Calculated properties

Compound, Space group, Case, Theory, Remark, Longitudinal sound velocity v_l (polycrystalline) [km/s], Transverse acoustic velocity v_T in polycrystalline form [km/s], Debye temperature Θ_D from the average sound velocity [K], lab value
Ba2UMnO6, No. 225, -, SOGGA11, doubtful: the cell is unstable against strain in DFT, 4.204, 2.310, 306.3, -
inverse perovskite Sr3SnO, -, -, PET-OMat-S (machine-learned potential), -, 4.273, 2.628, 284.6, -
rock-salt TiC, Fm-3m, -, GFN1-xTB (tight binding), -, 9.515, 5.254, 814.4, "longitudinal speed of sound = 10.03 km/s (298 K), transverse speed of sound = 6.1 km/s (ceramic, 96% dense, pulse-echo ultrasonic), Debye temperature = 940 K (from elastic constants, per gram-atom basis, average or preferred value)"
Nb4Mn4Ni4Al3Ga, No. 215, -, MACE-MPA-0 (machine-learned potential), -, 5.489, 2.772, 387.9, -
Mo7Al, No. 225, -, EAM (force field), -, 4.680, 2.274, 293.5, -
CsCrS2O8, No. 147, -, PBEsol, -, 4.262, 2.643, 353.3, -
CoIn, No. 221, -, HSE06, doubtful, 2.635, 0.773, 101.0, -
Ru2Pt2PdMn2Ni, C2/m, on the lattice of Fe2Pt2PdMn2Ni, PBEsol, -, 5.656, 3.119, 439.4, -